{"formula": "CaRuO4", "sg": "P2/c", "xc": "r²SCAN", "remark": "without scattering by spins", "lattice thermal conductivity κa at room temperature from r2SCAN BTE calculations [W m⁻¹ K⁻¹]": 3.62, "lattice thermal cond. κ_latt ∥ b (T = 300 K, r2SCAN, Boltzmann eq.) [W m⁻¹ K⁻¹]": 2.95, "c-axis lattice thermal conductivity at room temperature from the Boltzmann transport equation with r2SCAN [W m⁻¹ K⁻¹]": 4.62, "lattice contribution to the thermal conductivity at room temperature (directional average, single isotope per element, r2SCAN + BTE) [W m⁻¹ K⁻¹]": 3.77, "maximum directional lattice thermal conductivity at room temperature from the Boltzmann transport equation with r2SCAN [W m⁻¹ K⁻¹]": 4.70}
{"formula": "MgCN2", "sg": "R-3m", "xc": "r²SCAN", "lattice thermal conductivity κa at room temperature from r2SCAN BTE calculations [W m⁻¹ K⁻¹]": 22.89, "lattice thermal cond. κ_latt ∥ b (T = 300 K, r2SCAN, Boltzmann eq.) [W m⁻¹ K⁻¹]": 22.89, "c-axis lattice thermal conductivity at room temperature from the Boltzmann transport equation with r2SCAN [W m⁻¹ K⁻¹]": 26.77, "phonon mean free path at 50% cumulative lattice thermal conductivity at room temperature (BTE, r2SCAN) [nm]": 21.4, "lattice contribution to the thermal conductivity at room temperature (directional average, single isotope per element, r2SCAN + BTE) [W m⁻¹ K⁻¹]": 25.09, "four-phonon scattering fraction for heat-carrying modes at room temperature from the Boltzmann transport equation with r2SCAN [%]": 28.8}
{"formula": "In2SiO5", "sg": "Pnnm", "xc": "r²SCAN", "lattice thermal conductivity κa at room temperature from r2SCAN BTE calculations [W m⁻¹ K⁻¹]": 4.67, "lattice thermal cond. κ_latt ∥ b (T = 300 K, r2SCAN, Boltzmann eq.) [W m⁻¹ K⁻¹]": 7.09, "c-axis lattice thermal conductivity at room temperature from the Boltzmann transport equation with r2SCAN [W m⁻¹ K⁻¹]": 7.38, "phonon mean free path at 50% cumulative lattice thermal conductivity at room temperature (BTE, r2SCAN) [nm]": 63.4, "lattice contribution to the thermal conductivity at room temperature (directional average, single isotope per element, r2SCAN + BTE) [W m⁻¹ K⁻¹]": 6.40, "four-phonon scattering fraction for heat-carrying modes at room temperature from the Boltzmann transport equation with r2SCAN [%]": 7.0}
{"formula": "HgCd5O6", "sg": "C2/m", "xc": "r²SCAN", "remark": "without scattering by electrons", "lattice thermal conductivity κa at room temperature from r2SCAN BTE calculations [W m⁻¹ K⁻¹]": 4.12, "lattice thermal cond. κ_latt ∥ b (T = 300 K, r2SCAN, Boltzmann eq.) [W m⁻¹ K⁻¹]": 3.93, "c-axis lattice thermal conductivity at room temperature from the Boltzmann transport equation with r2SCAN [W m⁻¹ K⁻¹]": 4.00, "lattice contribution to the thermal conductivity at room temperature (directional average, single isotope per element, r2SCAN + BTE) [W m⁻¹ K⁻¹]": 4.05, "maximum directional lattice thermal conductivity at room temperature from the Boltzmann transport equation with r2SCAN [W m⁻¹ K⁻¹]": 4.22}